La2Y2CBi2 [No. 139]
functional: r²SCAN+rVV10
E_form: -0.95 eV per atom

Sc6WBi2 [No. 189]
functional: r2SCAN
closest Sc–W contact distance: 2.75 Å
closest Sc–Bi contact distance: 3.03 Å

La4GePSe2 [No. 10]
functional: r²SCAN+rVV10
ε″ (interband, 3 eV): 7.4
ε″ (interband, 5 eV): 7.5

MgUI6 [P-31m]
functional: r²SCAN+rVV10
E(VB) − E(VB−1) in the spin channel of the valence-band maximum: 0.05 eV

Sm3Ru [No. 62]
functional: r2SCAN
average imaginary part of the interband relative permittivity (800–2500 nm): 42

Cs2PdNp3O12 [R-3m]
functional: r²SCAN+U
magnetic moment per atom: 0.06 μ_B/atom

Y3PtGa3Si2 [No. 189]
functional: r2SCAN
ρ × λ (worst axis): 22.6 ×10⁻¹⁶ Ω m²

Co2Ni3Pt4 [No. 12]
functional: r2SCAN
μ_0M_s: 0.80 T
electron spin polarisation at εF: -62 %

LaMg4Pd [Pmma]
functional: r2SCAN
EFG Vzz (La): 3.99 ×10²¹ V/m²
ηQ(La): 0.80
size of the La NMR quadrupolar coupling CQ: 19.9 MHz
highest NQR transition frequency for La: 3.97 MHz
EFG Vzz (Pd): 5.85 ×10²¹ V/m²
ηQ(Pd): 0.76

KCaNb2O6F [Imma]
functional: r2SCAN
potassium 3p occupation number per atom: 6.0
VBM-referenced center of mass of the occupied K 3p partial DOS: -10.69 eV
niobium 4d occupation number per atom: 2.5
VBM-referenced center of mass of the occupied Nb 4d partial DOS: -3.40 eV
oxygen 2p occupation number per atom: 4.9
VBM-referenced center of mass of the occupied O 2p partial DOS: -1.97 eV

La2PtSe [P63/mmc]
functional: r²SCAN+rVV10
unscreened Drude plasma frequency ħω_p: 1.53 eV
lowest unscreened intraband plasma energy over electric-field directions: 0.77 eV
lowest plasmon frequency: 9.88 eV
solar energy absorption of an opaque layer: 59 %
luminous transmittance T_lum for a 10 nm thin film: 63 %
width of the energy range where the principal components of Re ε differ in sign: 0.00 eV

GdTb(PO4)2 [No. 119]
functional: r²SCAN shifted to the HSE06 gap
remark: 4f levels left out
photon energy at which the direct absorption coefficient reaches 1 μm⁻¹: 7.88 eV
computed energy difference ΔE (absorption onset minus band gap): 0.14 eV
photon energy at which the direct absorption coefficient reaches 10 μm⁻¹: 9.38 eV
coefficient of direct absorption for 589 nm light: 0.00 per μm
ideal solar cell efficiency for a 0.5 μm thick absorber with direct absorption only: 0.0 %

BiInSbO6 [No. 102]
functional: r2SCAN
computed band-gap energy: 0.00 eV

Hf2VAl [No. 123]
functional: r2SCAN
E_form: -0.24 eV per atom

Pu4PI5 [No. 12]
functional: r²SCAN+rVV10
magnetic moment per atom: 2.40 μ_B/atom

Li2UZr2S6 [No. 12]
functional: r2SCAN
uranium 6d occupation number per atom: 2.4
uranium 5f occupation number per atom: 3.0
band center ε_5f − EF of occupied U states: -1.02 eV
zirconium 4d occupation number per atom: 2.7
sulfur 3p occupation number per atom: 4.7
band center ε_3p − EF of occupied S states: -4.11 eV

CaSc5In6 [No. 71]
functional: r2SCAN
computed band-gap energy: 0.00 eV

C6H5AgN2O2S [No. 14]
functional: r²SCAN+rVV10
EFG Vzz (Ag): 15.1 ×10²¹ V/m²
ηQ(Ag): 0.43
EFG Vzz (S): -18.2 ×10²¹ V/m²
ηQ(S): 0.90
size of the S NMR quadrupolar coupling CQ: 30.5 MHz
highest NQR transition frequency for S: 17.2 MHz

La2FeNiSi4 [No. 38]
functional: r2SCAN
d ln μ/d ln V of the magnetic moment μ: 1.39
K: 104 GPa

MgScInTe3 [No. 63]
functional: r²SCAN+rVV10
bulk modulus K: 29 GPa

Ca2Fe12As7 [No. 6]
functional: r2SCAN
E_form: -0.25 eV per atom

FrCaAlF6 [No. 74]
functional: r²SCAN+SOC
valence-band spin-splitting energy: 0.00 meV
valence-band spin-splitting coefficient α: 0.00 eV Å
conduction-band spin splitting: 0.00 meV
spin-splitting parameter α of the conduction band: 0.00 eV Å

MgGa2GeO6 [No. 15]
functional: HSE06
computed direct gap Eg^dir: 4.08 eV
computed Eg^SOC: 4.08 eV

Fe2Rh5Ir [No. 139]
functional: r2SCAN
d ln μ/d ln V of the magnetic moment μ: 0.75
K: 254 GPa